Computed values

Q: What does binary-encounter-Bethe (BEB) theory on Hartree-Fock orbitals with an ωB97M-V threshold give for gaseous Ru(NH2)2 (name: diamidoruthenium) (remark: not checked against measurements; Hartree-Fock's electronic state may differ from DFT's; a ground state's spin is unsure)?
A: The σ_ion (total, electron impact, 8 eV) is 0.0524 Å², the σ_ion (total, electron impact, 10 eV) is 0.303 Å², the σ_ion (total, electron impact, 12 eV) is 1.04 Å², the σ_ion (total, electron impact, 15 eV) is 2.42 Å², the σ_ion (total, electron impact, 20 eV) is 4.74 Å² and the σ_ion (total, electron impact, 30 eV) is 7.88 Å².

Task: estimate the binary-encounter-Bethe (BEB) theory on Hartree-Fock orbitals with an ωB97M-V threshold result for gaseous Co(OMe) (name: methoxocobalt) (remark: not checked against measurements; its ionization threshold is unsure; Hartree-Fock's electronic state may differ from DFT's; a ground state's spin is unsure; spin-contaminated).
Answer: σ_ion (total, electron impact, 8 eV) 0.0392 Å², σ_ion (total, electron impact, 10 eV) 0.429 Å², σ_ion (total, electron impact, 12 eV) 0.894 Å², σ_ion (total, electron impact, 15 eV) 1.71 Å², σ_ion (total, electron impact, 20 eV) 3.14 Å² and σ_ion (total, electron impact, 30 eV) 5.25 Å²

Task: estimate the binary-encounter-Bethe (BEB) theory on Hartree-Fock orbitals with an ωB97M-V threshold result for gaseous Ir(C5Me5)(CO) (name: carbonyl(pentamethylcyclopentadienyl)iridium) (remark: not checked against measurements; Hartree-Fock's electronic state may differ from DFT's; a ground state's spin is unsure).
Answer: σ_ion (total, electron impact, 8 eV) 0.449 Å², σ_ion (total, electron impact, 10 eV) 1.26 Å², σ_ion (total, electron impact, 12 eV) 2.55 Å², σ_ion (total, electron impact, 15 eV) 4.95 Å², σ_ion (total, electron impact, 20 eV) 11.2 Å² and σ_ion (total, electron impact, 30 eV) 21.1 Å²

Task: estimate the binary-encounter-Bethe (BEB) theory on Hartree-Fock orbitals with an ωB97M-V threshold result for gaseous Ru(C2H4)(CO)3 (name: tricarbonyl(ethylene)ruthenium) (remark: not checked against measurements; Hartree-Fock's electronic state may differ from DFT's).
Answer: σ_ion (total, electron impact, 8 eV) 0.00383 Å², σ_ion (total, electron impact, 10 eV) 0.351 Å², σ_ion (total, electron impact, 12 eV) 1.04 Å², σ_ion (total, electron impact, 15 eV) 2.41 Å², σ_ion (total, electron impact, 20 eV) 5.25 Å² and σ_ion (total, electron impact, 30 eV) 10.8 Å²

Task: estimate the binary-encounter-Bethe (BEB) theory on Hartree-Fock orbitals with an ωB97M-V threshold result for gaseous IrCp(NCMe) (name: (acetonitrile)(cyclopentadienyl)iridium) (remark: not checked against measurements; Hartree-Fock's electronic state may differ from DFT's).
Answer: σ_ion (total, electron impact, 8 eV) 1.11 Å², σ_ion (total, electron impact, 10 eV) 2.53 Å², σ_ion (total, electron impact, 12 eV) 4.33 Å², σ_ion (total, electron impact, 15 eV) 6.94 Å², σ_ion (total, electron impact, 20 eV) 11.8 Å² and σ_ion (total, electron impact, 30 eV) 18.8 Å²

Task: estimate the binary-encounter-Bethe (BEB) theory on Hartree-Fock orbitals with an ωB97M-V threshold result for gaseous InMe(Me-amd) (name: (N,N'-dimethylacetamidinato)(methyl)indium) (remark: not checked against measurements).
Answer: σ_ion (total, electron impact, 8 eV) 0.360 Å², σ_ion (total, electron impact, 10 eV) 1.03 Å², σ_ion (total, electron impact, 12 eV) 1.93 Å², σ_ion (total, electron impact, 15 eV) 3.72 Å², σ_ion (total, electron impact, 20 eV) 7.98 Å² and σ_ion (total, electron impact, 30 eV) 14.3 Å²

Q: What does binary-encounter-Bethe (BEB) theory on Hartree-Fock orbitals with an ωB97M-V threshold give for gaseous Cu(CO)2 (name: dicarbonylcopper) (remark: not checked against measurements; Hartree-Fock's electronic state may differ from DFT's)?
A: The σ_ion (total, electron impact, 8 eV) is 0.439 Å², the σ_ion (total, electron impact, 10 eV) is 0.830 Å², the σ_ion (total, electron impact, 12 eV) is 1.14 Å², the σ_ion (total, electron impact, 15 eV) is 1.52 Å², the σ_ion (total, electron impact, 20 eV) is 2.56 Å² and the σ_ion (total, electron impact, 30 eV) is 4.82 Å².

Q: What does binary-encounter-Bethe (BEB) theory on Hartree-Fock orbitals with an ωB97M-V threshold give for gaseous Zn(nBu) (name: butylzinc) (remark: not checked against measurements)?
A: The σ_ion (total, electron impact, 8 eV) is 0.236 Å², the σ_ion (total, electron impact, 10 eV) is 0.721 Å², the σ_ion (total, electron impact, 12 eV) is 1.30 Å², the σ_ion (total, electron impact, 15 eV) is 2.71 Å², the σ_ion (total, electron impact, 20 eV) is 5.69 Å² and the σ_ion (total, electron impact, 30 eV) is 9.95 Å².

Q: What does binary-encounter-Bethe (BEB) theory on Hartree-Fock orbitals with an ωB97M-V threshold give for gaseous TiCl(OMe) (name: chloro(methoxo)titanium) (remark: not checked against measurements; Hartree-Fock's electronic state may differ from DFT's)?
A: The σ_ion (total, electron impact, 8 eV) is 0.0526 Å², the σ_ion (total, electron impact, 10 eV) is 0.239 Å², the σ_ion (total, electron impact, 12 eV) is 0.440 Å², the σ_ion (total, electron impact, 15 eV) is 1.83 Å², the σ_ion (total, electron impact, 20 eV) is 4.23 Å² and the σ_ion (total, electron impact, 30 eV) is 7.58 Å².

Q: What does binary-encounter-Bethe (BEB) theory on Hartree-Fock orbitals with an ωB97M-V threshold give for gaseous Mo(EtCp)2H (name: bis(ethylcyclopentadienyl)hydridomolybdenum) (remark: not checked against measurements; Hartree-Fock's electronic state may differ from DFT's)?
A: The σ_ion (total, electron impact, 8 eV) is 0.403 Å², the σ_ion (total, electron impact, 10 eV) is 1.44 Å², the σ_ion (total, electron impact, 12 eV) is 3.48 Å², the σ_ion (total, electron impact, 15 eV) is 7.10 Å², the σ_ion (total, electron impact, 20 eV) is 15.0 Å² and the σ_ion (total, electron impact, 30 eV) is 26.6 Å².

Task: estimate the binary-encounter-Bethe (BEB) theory on Hartree-Fock orbitals with an ωB97M-V threshold result for gaseous Ag(MeCp) (name: (methylcyclopentadienyl)silver) (remark: not checked against measurements; Hartree-Fock's electronic state may differ from DFT's).
Answer: σ_ion (total, electron impact, 8 eV) 0.471 Å², σ_ion (total, electron impact, 10 eV) 1.69 Å², σ_ion (total, electron impact, 12 eV) 2.72 Å², σ_ion (total, electron impact, 15 eV) 4.65 Å², σ_ion (total, electron impact, 20 eV) 8.68 Å² and σ_ion (total, electron impact, 30 eV) 14.4 Å²

Q: What does binary-encounter-Bethe (BEB) theory on Hartree-Fock orbitals with an ωB97M-V threshold give for gaseous V(OiPr)2 (name: diisopropoxovanadium) (remark: not checked against measurements; Hartree-Fock's electronic state may differ from DFT's)?
A: The σ_ion (total, electron impact, 8 eV) is 0.0682 Å², the σ_ion (total, electron impact, 10 eV) is 0.224 Å², the σ_ion (total, electron impact, 12 eV) is 0.558 Å², the σ_ion (total, electron impact, 15 eV) is 2.20 Å², the σ_ion (total, electron impact, 20 eV) is 6.82 Å² and the σ_ion (total, electron impact, 30 eV) is 14.0 Å².

Task: estimate the binary-encounter-Bethe (BEB) theory on Hartree-Fock orbitals with an ωB97M-V threshold result for gaseous Cr(CO)2 (name: dicarbonylchromium) (remark: not checked against measurements; Hartree-Fock's electronic state may differ from DFT's; spin-contaminated).
Answer: σ_ion (total, electron impact, 8 eV) 0.472 Å², σ_ion (total, electron impact, 10 eV) 0.862 Å², σ_ion (total, electron impact, 12 eV) 1.24 Å², σ_ion (total, electron impact, 15 eV) 1.98 Å², σ_ion (total, electron impact, 20 eV) 3.44 Å² and σ_ion (total, electron impact, 30 eV) 6.05 Å²

Q: What does binary-encounter-Bethe (BEB) theory on Hartree-Fock orbitals with an ωB97M-V threshold give for gaseous Hf(NMe2)2(OEt) (name: bis(dimethylamido)(ethoxo)hafnium) (remark: not checked against measurements; Hartree-Fock's electronic state may differ from DFT's)?
A: The σ_ion (total, electron impact, 8 eV) is 0.759 Å², the σ_ion (total, electron impact, 10 eV) is 1.52 Å², the σ_ion (total, electron impact, 12 eV) is 2.57 Å², the σ_ion (total, electron impact, 15 eV) is 4.83 Å², the σ_ion (total, electron impact, 20 eV) is 10.3 Å² and the σ_ion (total, electron impact, 30 eV) is 18.5 Å².

Task: estimate the binary-encounter-Bethe (BEB) theory on Hartree-Fock orbitals with an ωB97M-V threshold result for gaseous CoCp(N2) (name: (cyclopentadienyl)(dinitrogen)cobalt) (remark: not checked against measurements; Hartree-Fock's electronic state may differ from DFT's).
Answer: σ_ion (total, electron impact, 8 eV) 0.238 Å², σ_ion (total, electron impact, 10 eV) 1.00 Å², σ_ion (total, electron impact, 12 eV) 1.82 Å², σ_ion (total, electron impact, 15 eV) 3.14 Å², σ_ion (total, electron impact, 20 eV) 5.95 Å² and σ_ion (total, electron impact, 30 eV) 10.8 Å²

Task: estimate the binary-encounter-Bethe (BEB) theory on Hartree-Fock orbitals with an ωB97M-V threshold result for gaseous Ru(chd)(CO) (name: carbonyl(1,3-cyclohexadiene)ruthenium) (remark: not checked against measurements; Hartree-Fock's electronic state may differ from DFT's).
Answer: σ_ion (total, electron impact, 8 eV) 0.148 Å², σ_ion (total, electron impact, 10 eV) 0.741 Å², σ_ion (total, electron impact, 12 eV) 1.98 Å², σ_ion (total, electron impact, 15 eV) 4.29 Å², σ_ion (total, electron impact, 20 eV) 8.77 Å² and σ_ion (total, electron impact, 30 eV) 15.6 Å²

Q: What does binary-encounter-Bethe (BEB) theory on Hartree-Fock orbitals with an ωB97M-V threshold give for gaseous RhCp(CO) (name: carbonyl(cyclopentadienyl)rhodium) (remark: not checked against measurements; Hartree-Fock's electronic state may differ from DFT's; a ground state's spin is unsure)?
A: The σ_ion (total, electron impact, 8 eV) is 0.260 Å², the σ_ion (total, electron impact, 10 eV) is 0.856 Å², the σ_ion (total, electron impact, 12 eV) is 1.79 Å², the σ_ion (total, electron impact, 15 eV) is 3.54 Å², the σ_ion (total, electron impact, 20 eV) is 7.07 Å² and the σ_ion (total, electron impact, 30 eV) is 12.7 Å².

Q: What does binary-encounter-Bethe (BEB) theory on Hartree-Fock orbitals with an ωB97M-V threshold give for gaseous Fe(O2CH) (name: (formato)iron) (remark: not checked against measurements; Hartree-Fock's electronic state may differ from DFT's; a ground state's spin is unsure)?
A: The σ_ion (total, electron impact, 8 eV) is 0.0955 Å², the σ_ion (total, electron impact, 10 eV) is 0.491 Å², the σ_ion (total, electron impact, 12 eV) is 0.826 Å², the σ_ion (total, electron impact, 15 eV) is 1.46 Å², the σ_ion (total, electron impact, 20 eV) is 2.69 Å² and the σ_ion (total, electron impact, 30 eV) is 4.80 Å².

Q: What does binary-encounter-Bethe (BEB) theory on Hartree-Fock orbitals with an ωB97M-V threshold give for gaseous MoCl3(PMe3)2 (name: trichlorobis(trimethylphosphine)molybdenum) (remark: not checked against measurements; Hartree-Fock's electronic state may differ from DFT's)?
A: The σ_ion (total, electron impact, 8 eV) is 0.134 Å², the σ_ion (total, electron impact, 10 eV) is 0.408 Å², the σ_ion (total, electron impact, 12 eV) is 1.66 Å², the σ_ion (total, electron impact, 15 eV) is 5.74 Å², the σ_ion (total, electron impact, 20 eV) is 14.3 Å² and the σ_ion (total, electron impact, 30 eV) is 26.5 Å².

Task: estimate the binary-encounter-Bethe (BEB) theory on Hartree-Fock orbitals with an ωB97M-V threshold result for gaseous Rh(chd) (name: (1,3-cyclohexadiene)rhodium) (remark: not checked against measurements; Hartree-Fock's electronic state may differ from DFT's).
Answer: σ_ion (total, electron impact, 8 eV) 0.473 Å², σ_ion (total, electron impact, 10 eV) 1.18 Å², σ_ion (total, electron impact, 12 eV) 2.31 Å², σ_ion (total, electron impact, 15 eV) 4.61 Å², σ_ion (total, electron impact, 20 eV) 8.85 Å² and σ_ion (total, electron impact, 30 eV) 14.9 Å²

Q: What does binary-encounter-Bethe (BEB) theory on Hartree-Fock orbitals with an ωB97M-V threshold give for gaseous GaH2(NMe3) (name: dihydrido(trimethylamine)gallium) (remark: not checked against measurements)?
A: The σ_ion (total, electron impact, 8 eV) is 0.495 Å², the σ_ion (total, electron impact, 10 eV) is 1.01 Å², the σ_ion (total, electron impact, 12 eV) is 1.68 Å², the σ_ion (total, electron impact, 15 eV) is 2.86 Å², the σ_ion (total, electron impact, 20 eV) is 5.72 Å² and the σ_ion (total, electron impact, 30 eV) is 10.0 Å².

Task: estimate the binary-encounter-Bethe (BEB) theory on Hartree-Fock orbitals with an ωB97M-V threshold result for gaseous MoH(CO)4 (name: tetracarbonylhydridomolybdenum) (remark: not checked against measurements; its ionization threshold is unsure; Hartree-Fock's electronic state may differ from DFT's).
Answer: σ_ion (total, electron impact, 8 eV) 0.0200 Å², σ_ion (total, electron impact, 10 eV) 0.480 Å², σ_ion (total, electron impact, 12 eV) 1.24 Å², σ_ion (total, electron impact, 15 eV) 2.47 Å², σ_ion (total, electron impact, 20 eV) 4.83 Å² and σ_ion (total, electron impact, 30 eV) 9.66 Å²

Task: estimate the binary-encounter-Bethe (BEB) theory on Hartree-Fock orbitals with an ωB97M-V threshold result for gaseous Ni(CO)3(NCMe) (name: (acetonitrile)tricarbonylnickel) (remark: not checked against measurements; its ionization threshold is unsure; Hartree-Fock's electronic state may differ from DFT's).
Answer: σ_ion (total, electron impact, 8 eV) 0.143 Å², σ_ion (total, electron impact, 10 eV) 0.497 Å², σ_ion (total, electron impact, 12 eV) 0.924 Å², σ_ion (total, electron impact, 15 eV) 1.67 Å², σ_ion (total, electron impact, 20 eV) 4.02 Å² and σ_ion (total, electron impact, 30 eV) 9.23 Å²

Q: What does binary-encounter-Bethe (BEB) theory on Hartree-Fock orbitals with an ωB97M-V threshold give for gaseous Rh(allyl)3 (name: tris(allyl)rhodium) (remark: not checked against measurements; Hartree-Fock's electronic state may differ from DFT's)?
A: The σ_ion (total, electron impact, 8 eV) is 0.0796 Å², the σ_ion (total, electron impact, 10 eV) is 0.801 Å², the σ_ion (total, electron impact, 12 eV) is 2.05 Å², the σ_ion (total, electron impact, 15 eV) is 4.69 Å², the σ_ion (total, electron impact, 20 eV) is 10.3 Å² and the σ_ion (total, electron impact, 30 eV) is 18.8 Å².

Q: What does binary-encounter-Bethe (BEB) theory on Hartree-Fock orbitals with an ωB97M-V threshold give for gaseous TaCl2(NH2) (name: amidodichlorotantalum) (remark: not checked against measurements; Hartree-Fock's electronic state may differ from DFT's; a ground state's spin is unsure; spin-contaminated)?
A: The σ_ion (total, electron impact, 8 eV) is 0.116 Å², the σ_ion (total, electron impact, 10 eV) is 0.628 Å², the σ_ion (total, electron impact, 12 eV) is 1.12 Å², the σ_ion (total, electron impact, 15 eV) is 2.66 Å², the σ_ion (total, electron impact, 20 eV) is 5.91 Å² and the σ_ion (total, electron impact, 30 eV) is 9.99 Å².

Task: estimate the binary-encounter-Bethe (BEB) theory on Hartree-Fock orbitals with an ωB97M-V threshold result for gaseous Ru(tBu-dad) (name: (1,4-di-tert-butyl-1,4-diazabutadiene)ruthenium) (remark: not checked against measurements; its ionization threshold is unsure; Hartree-Fock's electronic state may differ from DFT's; a ground state's spin is unsure).
Answer: σ_ion (total, electron impact, 8 eV) 0.999 Å², σ_ion (total, electron impact, 10 eV) 1.99 Å², σ_ion (total, electron impact, 12 eV) 3.23 Å², σ_ion (total, electron impact, 15 eV) 6.29 Å², σ_ion (total, electron impact, 20 eV) 13.7 Å² and σ_ion (total, electron impact, 30 eV) 24.6 Å²

Task: estimate the binary-encounter-Bethe (BEB) theory on Hartree-Fock orbitals with an ωB97M-V threshold result for gaseous 1,4-C6H4(NH2)2 (name: 1,4-diaminobenzene) (remark: not checked against measurements).
Answer: σ_ion (total, electron impact, 8 eV) 0.232 Å², σ_ion (total, electron impact, 10 eV) 0.929 Å², σ_ion (total, electron impact, 12 eV) 1.84 Å², σ_ion (total, electron impact, 15 eV) 3.38 Å², σ_ion (total, electron impact, 20 eV) 6.65 Å² and σ_ion (total, electron impact, 30 eV) 11.8 Å²

Q: What does binary-encounter-Bethe (BEB) theory on Hartree-Fock orbitals with an ωB97M-V threshold give for gaseous VO (name: vanadium monoxide) (remark: not checked against measurements; Hartree-Fock's electronic state may differ from DFT's)?
A: The σ_ion (total, electron impact, 8 eV) is 0.178 Å², the σ_ion (total, electron impact, 10 eV) is 0.645 Å², the σ_ion (total, electron impact, 12 eV) is 1.02 Å², the σ_ion (total, electron impact, 15 eV) is 1.71 Å², the σ_ion (total, electron impact, 20 eV) is 2.84 Å² and the σ_ion (total, electron impact, 30 eV) is 4.13 Å².

Q: What does binary-encounter-Bethe (BEB) theory on Hartree-Fock orbitals with an ωB97M-V threshold give for gaseous Zr(NH2)(NMe2) (name: amido(dimethylamido)zirconium) (remark: not checked against measurements; its ionization threshold is unsure; Hartree-Fock's electronic state may differ from DFT's; a ground state's spin is unsure; spin-contaminated)?
A: The σ_ion (total, electron impact, 8 eV) is 0.961 Å², the σ_ion (total, electron impact, 10 eV) is 1.96 Å², the σ_ion (total, electron impact, 12 eV) is 3.09 Å², the σ_ion (total, electron impact, 15 eV) is 4.80 Å², the σ_ion (total, electron impact, 20 eV) is 7.94 Å² and the σ_ion (total, electron impact, 30 eV) is 12.2 Å².

Q: What does binary-encounter-Bethe (BEB) theory on Hartree-Fock orbitals with an ωB97M-V threshold give for gaseous Ge(hmds) (name: (bis(trimethylsilyl)amido)germanium) (remark: not checked against measurements)?
A: The σ_ion (total, electron impact, 8 eV) is 0.686 Å², the σ_ion (total, electron impact, 10 eV) is 1.28 Å², the σ_ion (total, electron impact, 12 eV) is 2.21 Å², the σ_ion (total, electron impact, 15 eV) is 4.78 Å², the σ_ion (total, electron impact, 20 eV) is 11.6 Å² and the σ_ion (total, electron impact, 30 eV) is 20.9 Å².

Q: What does binary-encounter-Bethe (BEB) theory on Hartree-Fock orbitals with an ωB97M-V threshold give for gaseous LaF (name: lanthanum monofluoride) (remark: not checked against measurements; its ionization threshold is unsure; Hartree-Fock's electronic state may differ from DFT's; spin-contaminated)?
A: The σ_ion (total, electron impact, 8 eV) is 2.50 Å², the σ_ion (total, electron impact, 10 eV) is 4.03 Å², the σ_ion (total, electron impact, 12 eV) is 5.09 Å², the σ_ion (total, electron impact, 15 eV) is 6.08 Å², the σ_ion (total, electron impact, 20 eV) is 7.19 Å² and the σ_ion (total, electron impact, 30 eV) is 8.08 Å².

Task: estimate the binary-encounter-Bethe (BEB) theory on Hartree-Fock orbitals with an ωB97M-V threshold result for gaseous ZrCp(NMe2)3 (name: (cyclopentadienyl)tris(dimethylamido)zirconium) (remark: not checked against measurements; Hartree-Fock's electronic state may differ from DFT's).
Answer: σ_ion (total, electron impact, 8 eV) 0.216 Å², σ_ion (total, electron impact, 10 eV) 1.20 Å², σ_ion (total, electron impact, 12 eV) 2.90 Å², σ_ion (total, electron impact, 15 eV) 6.13 Å², σ_ion (total, electron impact, 20 eV) 14.0 Å² and σ_ion (total, electron impact, 30 eV) 25.9 Å²